Computed values

r2SCAN+rVV10 predicts that Ge2MnSe4 [R-3m, no. 166] (P = 3 GPa) has a (V − V_0)/V_0 of -6.010 %.
r²SCAN gives 4H-silicon carbide [P63mc, no. 186] (P = 10 GPa) a (V − V_0)/V_0 of -3.984 %.